First-principles data

| Formula | Symmetry | Functional | Result |
|---|---|---|---|
| Li$_{3}$VS$_{3}$Se | R3m, no. 160 | PBEsol+DMFT | largest lasting moment of a d shell in the paramagnet 0.000 μB; largest instantaneous moment of a d shell 1.695 μB |
| Li$_{2}$PdO$_{3}$ | C2/m, no. 12 | PBEsol+DMFT | largest lasting moment of a d shell in the paramagnet 0.000 μB; largest instantaneous moment of a d shell 1.103 μB |
| Ru4PtAl5 | P4/mmm | PBEsol+DMFT | largest lasting moment of a d shell in the paramagnet 0.131 μB; largest instantaneous moment of a d shell 1.397 μB; mass enhancement of the quasiparticles 1.167 |
| Li2SrTiO4 | I-42m | PBEsol+DMFT | largest lasting moment of a d shell in the paramagnet 0.000 μB; largest instantaneous moment of a d shell 1.214 μB |